Computed values

Formula; Symmetry; Theory; Result
PuNi2Si2; I4/mmm; r²SCAN; "number of electrons in occupied 3p states per Si atom 2.8; normalized first moment of the occupied Si 3p projected density of states about EF -3.51 eV"
Ba2CrO4; P21/c; r2SCAN+U; incompressibility 66 GPa
MnPtF6; R-3; r2SCAN+U; energy separation to the next valence band of the same spin 0.00 eV
Na3Li3In2F12; Ia-3d; r²SCAN; "E_above_hull 0.0 meV per atom; atomization energy per atom 4.17 eV per atom; theoretical density 3.64 g cm⁻³"
La6SbS5; C2/m; r2SCAN+rVV10; "reflection dip wavelength λ_dip 600 nm; reflectivity at the bottom of the spectral dip 10 %"
Sr2CoPN; P21/m; r²SCAN; average volume per atom 21.1 A^3/atom
TaO2I; Cmcm; r2SCAN+rVV10; "DOS effective mass m*_DOS (holes) 1.6 m0; effective density of states in the valence band at 300 K 5.3e+19 cm⁻³; energy spacing of the two uppermost valence bands 0.00 eV"
TbCo3Ga2; P6/mmm; r²SCAN; "closest Co–Co contact distance 2.40 Å; Co–Ga nearest-neighbor distance 2.46 Å; Tb–Co nearest-neighbor distance 2.81 Å"
Mg2(SeO3)F2; Pnma; r²SCAN; "principal component of the electric field gradient at the magnesium site 0.23 ×10²¹ V/m²; EFG asymmetry parameter η at the Mg site 0.22; abs(CQ) for Mg 1.09 MHz; Mg NQR frequency ν_NQR (highest line) 0.324 MHz; principal component of the electric field gradient at the selenium site -37.9 ×10²¹ V/m²; EFG asymmetry parameter η at the Se site 0.00"
Zr3Ta3N; Fd-3m; r²SCAN; "Zr 4d contribution to N(EF) in states per eV per Zr atom 0.83; Ta 5d contribution to N(EF) in states per eV per Ta atom 1.03; N 2p contribution to N(EF) in states per eV per N atom 0.095"
Ca2Rh4IrB4; Fmmm; r²SCAN; "rigidity modulus 93.8 GPa; modulus of elasticity 240 GPa; Poisson's coefficient ν 0.28; theoretical density 8.06 g cm⁻³; incompressibility K 183 GPa; universal anisotropy index (5G_V/GR + KV/KR − 6) 0.20"
C6H18Cl2N2O2; P-1; r²SCAN; electronic band gap at the r2SCAN level without SOC 6.00 eV